Calculated properties

| Crystal | Case | Method | Lowest Wiberg bond order from Ti to the ligand's alcohol OH | Highest Wiberg bond order from Ti to the ligand's alcohol OH | Ti–O(oxo) WBI | WBI for the Ti–O_water bond |
|---|---|---|---|---|---|---|
| aqueous-phase [TiO(C2H6O2)(H2O)3]2+ | distorted octahedral, singlet, ligand bound by 2 alcohol OH, protonated at coordinated alcohol O ×2; ligand, in any protonation state: ethylene glycol | ωB97M-V/SMD//B3LYP-D4 with no outer waters | 0.17 | 0.40 | 2.12 | 0.40 |